* MoSi2-type Ti2Pd (space group I4/mmm), +1.5% biaxial strain in the (110) plane, other dimensions held: PBEsol N(E) within ~0.2 eV of EF 0.647 states/eV per atom, mean Fermi velocity ⟨vF⟩ 4.022 10⁵ m/s, energy difference ΔE with respect to the unstrained lattice 7.401 meV/atom, average in-plane stress (tensile positive) 4.859 GPa
* TiIrCu4 (space group F-43m): WC N(E) within ~0.2 eV of EF 0.800 states/eV per atom
* tetragonal Pt4AuCu (space group P4/mmm): LDA (VWN) N(E) within ~0.2 eV of EF 1.251 states/eV per atom
* Ca4ZnAl (space group P4/mmm): r2SCAN N(E) within ~0.2 eV of EF 0.737 states/eV per atom, Drude plasma energy ħω_p averaged over directions 4.133 eV, bare in-plane plasma frequency ωp,ab 4.131 eV, unscreened plasma frequency along c 4.138 eV, orientationally averaged ρλ figure of merit 16.22 10⁻¹⁶ Ω m², (ρλ)_ab 16.52 10⁻¹⁶ Ω m²
* orthorhombic TaNb2Mo (space group Immm), on the lattice of HfNb2Mo: r²SCAN+SOC N(E) within ~0.2 eV of EF 0.964 states/eV per atom, mean Fermi velocity ⟨vF⟩ 4.422 10⁵ m/s
* cubic Ba2ZnIn (space group Fm-3m): LDA N(E) within ~0.2 eV of EF 0.665 states/eV per atom, mean Fermi velocity ⟨vF⟩ 5.405 10⁵ m/s
* tetragonal SrAg2P (space group I-4m2): r2SCAN N(E) within ~0.2 eV of EF 0.535 states/eV per atom, mean Fermi velocity ⟨vF⟩ 3.723 10⁵ m/s, Drude plasma energy ħω_p averaged over directions 3.161 eV, bare in-plane plasma frequency ωp,ab 2.755 eV, unscreened plasma frequency along c 3.847 eV, orientationally averaged ρλ figure of merit 20.24 10⁻¹⁶ Ω m²
* orthorhombic MoPt2Cu (space group Pmmm): PBEsol N(E) within ~0.2 eV of EF 0.735 states/eV per atom, mean Fermi velocity ⟨vF⟩ 4.443 10⁵ m/s, Hill shear modulus 116.9 GPa, E_Hill 305.9 GPa, Drude plasma energy ħω_p averaged over directions 5.953 eV, orientationally averaged ρλ figure of merit 8.018 10⁻¹⁶ Ω m²